DFT results

## amorphous In-Zn-O with In:Zn = 1:2, 12 O atoms (those within 4 Å of the defect) at an O vacancy (charge +2; the missing O was bonded to 3 In and 1 Zn; nearest metals In at 2.2 Å, Zn at 2.2 Å, In at 2.5 Å, In at 2.5 Å and Zn at 3.2 Å)
r2SCAN meta-GGA results
remark: not checked against measurements; a learned potential made the glass; includes a lasting rearrangement of the glass; without the cell's charged background, about 0.2 eV higher per unit of positive charge
initial-state ⟨EB(defect) − EB(no defect)⟩ for the O 1s level of the same atoms: 0.28 eV

## cubic InP (indium phosphide) [F-43m, no. 216], interstitial H at the coherent twin boundary on (111), rotational twin, net charge +1, vs. its bulk ground-state site on whichever side of the polar twin plane is lower in energy
r2SCAN (VASP) results
remark: not checked against measurements; a relaxation didn't converge; uncertain by about 0.005 eV from the potential step across the fault
defect site energy at a distance of 5.0 Å from the central plane of the fault in the cation-face direction (coordination: 1 P): 0.007 eV
site energy E_site for a position adjacent to 1 P and offset 5.2 Å from the middle of the fault toward the anion-polar face: 0.023 eV
site energy E_site for a position adjacent to 1 P and offset 7.3 Å from the middle of the fault toward the anion-polar face: 0.270 eV
defect site energy at a distance of 8.5 Å from the central plane of the fault in the cation-face direction (coordination: 1 P): 0.008 eV